{"compound": "Ba7LaRh3", "space_group": "R3m", "method": "r²SCAN+rVV10", "g(EF) [per eV per atom]": 0.54}
{"compound": "Y3Mg3AuZn2", "space_group": "P-62m", "method": "r2SCAN", "Vzz at the Au nucleus [×10²¹ V/m²]": 6.06, "Au-site field-gradient asymmetry parameter": 0.00, "absolute value of the nuclear quadrupole coupling constant of gold [MHz]": 80.1, "max. NQR freq. (Au) [MHz]": 40.0}
{"compound": "Sc4AgAu2Zn", "space_group": "R-3m", "system": "197Au Mössbauer parameters", "method": "r2SCAN", "QS(Au) [mm/s]": 0.06}
{"compound": "Cd5OS4", "space_group": "I-4m2", "method": "HSE06 with spin–orbit coupling", "intrinsic Saa(900 K) [uV/K]": -679, "thermoelectric power of the undoped crystal parallel to the c axis at 900 K [uV/K]": -924}
{"compound": "Y2PtSi3", "space_group": "Fmmm", "method": "r2SCAN", "Vzz at the Pt nucleus [×10²¹ V/m²]": 17.4, "Pt-site field-gradient asymmetry parameter": 0.01}
{"compound": "scheelite-type YVO4", "space_group": "I41/a", "system": "Cl on O's site, in the growth that favours it most", "method": "r²SCAN with HSE06 band edges", "remark": "further charges may be stable", "ΔHf (EF = E_VBM + Eg/2) [eV]": 0.89}
{"compound": "Li3ScTi2S6", "space_group": "P-1", "method": "r²SCAN shifted to the HSE06 gap", "calculated onset energy in excess of the band gap Eg [eV]": 0.04, "absorption coefficient at 589 nm from direct transitions [per μm]": 37, "photovoltaic efficiency limit of a 0.5 μm film from direct optical transitions [%]": 32.2}
{"compound": "Nb2MnGa3", "space_group": "R-3m", "method": "r²SCAN with spin–orbit coupling", "orbital magnetic moment of manganese with spins along the a axis [μ_B]": 0.026, "m_orb(Nb) for M ∥ [0.50 1 0.07] [μ_B]": -0.004, "m_orb(Mn) for M ∥ [0.50 1 0.07] [μ_B]": 0.023}
{"compound": "WCr2Pt8", "space_group": "Immm", "method": "r2SCAN", "W-site field-gradient asymmetry parameter": 0.06, "Cr-site field-gradient asymmetry parameter": 0.75}
{"compound": "Sr6CuAu2", "space_group": "Pnnm", "system": "197Au Mössbauer spectrum", "method": "r2SCAN", "QS(Au) [mm/s]": 0.21, "Vzz at the Au nucleus [×10²¹ V/m²]": 1.94, "Au-site field-gradient asymmetry parameter": 0.32}
{"compound": "WFe14Al", "space_group": "P4/mmm", "method": "r²SCAN with spin–orbit coupling", "W orbital magnetic moment (spin quantization axis along c) [μ_B]": 0.031, "orbital magnetic moment of tungsten with spins along the a axis [μ_B]": 0.041}
{"compound": "TiP-type HfAs", "system": "hole-type charge carriers", "method": "r²SCAN with spin–orbit coupling", "remark": "The undoped crystal's own electrons and holes change the coefficient by 10 μV/K or more up to 10²¹ per cm³ at 300 K, up to 10²¹ at 600 K and up to 10²¹ at 900 K, and the second set's often at heavier doping and lower temperature too. Those values, of which some even have their sign reversed, hang on the overlap, and on giving electrons and holes the same relaxation time. r2SCAN can close a real gap. HSE06 gives these bands no gap", "Seebeck coefficient (1e+21 cm⁻³ doping, 900 K) [uV/K]": -4}